r²SCAN+rVV10//rev-vdW-DF2 run on reaction Ni(CH3CH(CH2)NCHCHNCH(CH3)CH3)* → Ni* + CH3CH(CH2)NCHCHNCH(CH3)CH3* on Ni-terminated δ-Ni2Si(100) (axes b < a < c) (remark: this method puts whole depositions too far uphill) finished: surface reaction energy ΔE, each adsorbate in its own cell = 0.39 eV
DFT (PBEsol) run on clean Si0.5Ge0.5(001)-2×1, band of the antisymmetric Ge-H stretch of GeH3 bonded to Si (one mode per cell) at the reacting site after the step GeH4(g) → GeH3* + H* (at the two atoms of one dimer (bare Si and bare Si)), in-plane cell area of 2.5 nm² (remark: the product may have lower forms) finished: ν̃_harm = 2088 cm⁻¹
r²SCAN+rVV10 run on NH2/hydroxylated α-Al2O3(0001), bridging OH density 15.3 nm⁻², molecular adsorption, coverage 0.73 nm⁻² finished: deformation energy of the substrate = 0.05 eV, E_def(adsorbate) = 0.01 eV, interaction energy between the distorted adsorbate and distorted surface = -0.47 eV, E_ads,nl (nonlocal dispersion part of the adsorption energy) = -0.09 eV, change in vibrational zero-point energy (ZPE) due to adsorption = 0.07 eV, largest harmonic wavenumber of the adsorbed species = 3450 cm⁻¹
r²SCAN ΔSCF run on MIM structure with a monoclinic HfO2(010) dielectric, TiN(001) electrodes and 3.7 × 10¹⁴ cm⁻² of excess O, N atom (bonded to 5 Ti at 2.08 to 2.19 Å; 2.9 Å from the defect's centre; in the electrode's outer plane) at F on N's site (in the electrode's outer plane) in a stack (remark: atoms' shifts narrowly missed their lab check; one small model of the interface) finished: N 1s XPS peak position in binding energy (E_F = 0, calibrated to one measured peak) = 396.41 eV, N 1s binding energy shift with respect to the average peak position within the electrode without the defect = -0.75 eV